crystal	symmetry	case	method	remark	result	experiment
GaNH2	P3m1, no. 156	-	rev-vdW-DF2	-	cell volume per atom 10 Å³/atom	-
LiHg2BSe4	I-4, no. 82	(001) in-plane biaxial strain of -3%	DFT (PBEsol)	without LO-TO splitting	highest Γ-point phonon frequency 592 cm^-1	-
VCu intermetallic	P21/m, no. 11	-	DFT (r2SCAN)	-	cell volume per atom 12 Å³/atom	-
CsRb2Ir3Se6	Cm	-	mBJ	-	theoretical minimum direct energy gap 1.753 eV	-
silver cadmium gallium telluride (AgCd2GaTe4)	Pmn21, no. 31	-	HISS	-	electron effective mass 0.12 m_e	-
CdZn4S2Te3	R3m	-0.8% biaxial strain in the (10-10) plane	MACE-MPA-0+D3(BJ) (machine-learned potential)	-	strain energy per atom 0.845 meV atom⁻¹; mean in-plane stress σ∥ (positive = tensile) -0.655 GPa	-
NiAs-type magnesium telluride	P63/mmc, no. 194	sheared by +3% between the [1-100] and [11-20] axes	DFT (r2SCAN)	-	static dielectric constant 19	unstrained MgTe (β, wurtzite, P63mc): static permittivity = 6.1
Ca2Ag3Ga intermetallic	Cm, no. 8	-	DFT (PBEsol)	-	enthalpy of formation -0.4 eV per atom	-